First-principles data

Q: What does r²SCAN+rVV10 give for K2HgS2 (Pbcm)?
A: The minimum Hg–S interatomic distance is 2.33 Å and the minimum K–S interatomic distance is 3.07 Å.

Task: estimate the r2SCAN meta-GGA result for TaHfC2 (R-3m, #166).
Answer: minimum Ta–C interatomic distance 2.24 Å and minimum Hf–C interatomic distance 2.30 Å